DFT results

NaCl-type ScAs; LAK; D(E) averaged from about 0.2 eV below to about 0.2 eV above EF 0.096 states/eV per atom